First-principles data

r2SCAN+rVV10 predicts that the 119Sn Mössbauer spectrum of (NH$_4$)$_2$SnF$_6$ (No. 164) has a Sn isomer shift relative to CaSnO$_3$ or SnO$_2$ of -0.25 mm/s, a tin quadrupole splitting Δ of -0.15 mm/s, an EFG V$_{zz}$ (Sn) of 1.81 ×10²¹ V/m² and a η of the EFG at Sn of 0.00.
r2SCAN predicts that Ca6TaO8 (Fm-3m) has a volume-normalized absorption cross section of a small nanosphere in water (400–700 nm) of 0.81 μm²/μm³ and a volume-normalized absorption cross section of a small nanosphere in water (700–1350 nm) of 9.2 μm²/μm³.
r2SCAN gives Ba$_2$Ag$_4$InGe$_3$ (No. 115) a hyperbolic window width of 0.00 eV and an average interband ε₂ between 800 and 2500 nm of 30.
r2SCAN predicts that PuAl2 (Fd-3m) has a compression modulus of 78 GPa.
r2SCAN gives Mo8Cr (I4/mmm) a compression modulus of 245 GPa.
r2SCAN gives La$_2$Pd$_4$GaSi$_3$ (No. 115) a compression modulus of 125 GPa.
r2SCAN predicts that LiZr$_5$P$_6$ (No. 12) has a volume per atom of 18.5 Å³/atom.
r2SCAN gives Rb2AuPuO6 (I4/mmm) an electron effective mass of 4.00 mₑ.
r2SCAN gives CdBeS2 (P-4m2) an average QTAIM charge of Cd of 0.91 e, an average QTAIM charge of Be of 1.68 e and an average QTAIM charge of S of -1.29 e.
r2SCAN predicts that Sr2Ni4BiSb3 (P-4m2) has a ρ of 7.72 g cm⁻³.
r2SCAN gives Ba2Pd7 (R-3m) a 5p-projected electron count per Ba site in the occupied bands of 6.0, a centroid of the occupied Ba 5p PDOS (E$_F$ = 0) of -13.00 eV, a 4d-projected electron count per Pd site in the occupied bands of 9.4 and a centroid of the occupied Pd 4d PDOS (E$_F$ = 0) of -2.30 eV.
r2SCAN gives Y$_2$MgPdO$_6$ (No. 148) an ab-plane hole mass of 1.9 mₑ and an effective hole mass along the crystallographic c axis of 2.2 mₑ.